DFT results

Compound; Space group; Case; Theory; Remark; Quadrupole coupling eQVzz/h of ²⁷Al [MHz]; Net spin on the atom (in its Voronoi cell) [electrons]
wurtzite AlN; P6₃mc; Os dopant on an Al site, charge +2, spin 1/2, about Cs symmetry, nucleus: Al with 4 N at 1.86 to 1.95 Å, 3.24 Å from the atom with the most spin, mean of 2 alike; r2SCAN on HSE06 geometries; -; 6.75; 0.004
θ-Al2O3; C2/m; interstitial H next to interstitial H, charge -1, spin 1/2, about C1 symmetry, nucleus: Al with 4 O at 1.76 to 1.83 Å and 1 H at 2.00 Å, 2.0 Å from the atom with the most spin; DD-PBE0 on HSE06 geometries; this charge is never the stable one; 6.04; 0.032